DFT results

Calculations on a neutral tellurium-site vacancy (8-fold site) in hexagonal K$_{6}$MnTe$_{4}$ (P6$_{3}$mc, hexagonal) (44-atom cell) with SOGGA yield a total spin moment m$_{s}$ of the cell of 20 μ_B and a largest single-site spin moment (m$_{max}$) of 4.206 μ_B.
Calculations on monoclinic Bi$_{3}$AsTe$_{3}$ (P2$_{1}$/m, monoclinic) with r²SCAN yield a calculated lowest direct band-gap energy E$_{dir}$ of 0.449 eV.
Calculations on Zn substituting for Cd (site 2 of 2) in Cd2HgSe3 (R3) (1 in 8) with r2SCAN+D4 yield a substitution energy of -0.12 eV.
Calculations on the (110) surface of PtGaAl4 (I41/amd) (4.2 Å film) with HSE yield a N(E) within ~0.2 eV of E$_{F}$ of 0.324 states/eV per atom.
Calculations on orthorhombic Ca$_{2}$Co$_{2}$GeN (Immm, orthorhombic) with GGA-PBEsol yield a N(E) within ~0.4 eV of E$_{F}$ of 0.533 states/eV per atom.
With HSE, we obtain for a (110)-oriented tetragonal CaMg$_{4}$La$_{5}$ surface (P4/mmm, tetragonal) (11.1 Å film) a work function Φ of 3.01 eV.
Calculations on neutral phosphorus on the iron site in tetragonal CaFeIrP$_{2}$ (I$\bar{4}$m2, tetragonal) (25-atom cell, from the pure elements) with DFT-LDA (remark: doubtful: it includes the strain energy of another functional's geometry) yield a formation energy of 2.46 eV.
Calculations on the (110) surface of TiRhAs (F-43m) (4.1 Å film) with r²SCAN yield an ionisation energy of 4.23 eV.
Calculations on rhombohedral CsNiF$_{3}$ (R3m, rhombohedral) with AM05 yield a calculated widest DOS gap near the Fermi level E$_{F}$ of 1.040 eV and a calculated gap between the highest occupied and lowest unoccupied levels of 1.040 eV.
With HSE, we obtain for a beryllium-on-lead substitution (site 2 of 2) in orthorhombic Pb$_{3}$O$_{4}$ (Pbam, orthorhombic) (1 in 12) a substitution energy of -2.10 eV.
Calculations on monoclinic In$_{3}$GaNAs$_{3}$ (Cm, monoclinic) with PET-OMat-S (machine-learned potential) yield a V/N of 24.3 A^3/atom.
With MACE-MPA-0 (machine-learned potential), we obtain for Nb substituting for Mo in W3MoS3Se5 (Pm) (1 in 4) (remark: doubtful: it includes the strain energy of another functional's geometry) a substitution energy of -0.47 eV.
With MACE-MPA-0 (machine-learned potential), we obtain for Sc2Zr3N4 (P-3m1) (remark: doubtful: the cell is unstable against strain in DFT) an incompressibility of 173 GPa.
With r2SCAN+rVV10, we obtain for cubic HfMnIr$_{2}$ (Fm$\bar{3}$m, cubic) a magnetic moment of 1.25 μB per atom.
Calculations on monoclinic LaHO$_{2}$ (P2$_{1}$/m, monoclinic) with GGA-PBEsol yield a V/N of 13.0 A^3/atom.
With HSE, we obtain for a phosphorus-on-oxygen substitution (4-fold site) in monoclinic SrAuO$_{2}$ (C2/m, monoclinic) (1 in 12) a calculated widest DOS gap near the Fermi level E$_{F}$ of 1.381 eV, a calculated gap between the highest occupied and lowest unoccupied levels of 1.381 eV, a total spin moment m$_{s}$ of the cell of 1 μ_B and a largest single-site spin moment (m$_{max}$) of 0.384 μ_B.
With vdW-DF2, we obtain for a (10$\bar{1}$0)-oriented trigonal PdNi$_{5}$ surface (P$\bar{3}$m1, trigonal) (8.8 Å film) a calculated bandgap energy of 0.00 eV.
Calculations on tetragonal TiPt$_{2}$Cu (P4/mmm, tetragonal) with r2SCAN+SOC yield a N(E) within ~0.2 eV of E$_{F}$ of 0.346 states/eV per atom and a ⟨v$_{F}$⟩ of 5.231 10⁵ m/s.
With r2SCAN+SOC, we obtain for Sb substituting for Si in ThSi2-type YSi2 (I41/amd) (1 in 36) a N(E) within ~0.4 eV of E$_{F}$ of 0.387 states/eV per atom.
Calculations on a (110)-oriented slab of V$_{3}$W$_{6}$Cr$_{2}$ (about 8 Å thick (on the ordered crystal's own axes)) with GGA-PBEsol yield a unit-cell edge length a of 2.667 Å, a unit-cell parameter b of 13.83 Å, an average nearest-neighbor distance of 2.513 Å and a thickness between the outermost atoms of 7.376 Å.
Calculations on monoclinic LaWN$_{2}$ (C2/m, monoclinic) with GGA-PBEsol (remark: doubtful: it relaxed to a cell whose proportions differ from the given one's by over 8%) yield a N(E) within ~0.4 eV of E$_{F}$ of 0.335 states/eV per atom, an arithmetic mean of the Voigt and Reuss shear moduli of 128.8 GPa, an aggregate Young's modulus Y (VRH) of 319.2 GPa, a Poisson's ratio (Voigt–Reuss–Hill average) of 0.239, a speed of sound (longitudinal, polycrystalline) of 6.014 km s⁻¹ and a transverse sound velocity v$_{t}$ of the polycrystalline aggregate of 3.520 km s⁻¹.
With DFT-LDA, we obtain for Ge substituting for Si in ScZr4TiSi4 (P4/m) (1 in 16) a N(E) within ~0.4 eV of E$_{F}$ of 0.839 states/eV per atom.
Calculations on triclinic Cu$_{3}$AgZn$_{2}$Si$_{2}$S$_{8}$ (P1, triclinic) with HSE12s (remark: doubtful: it includes the strain energy of another functional's geometry) yield a ΔE$_{mix}$ vs. Pmn21 Cu$_{2}$ZnSiS$_{4}$ and Pmn21 Ag$_{2}$ZnSiS$_{4}$ of 8.061 meV atom⁻¹.
With r²SCAN, we obtain for a Hf dopant on a Nb site (next to 3 C and 3 N) in MoNb2CN2 (P3m1) (1/8 substitution) a N(E) within ~0.4 eV of E$_{F}$ of 0.247 states/eV per atom.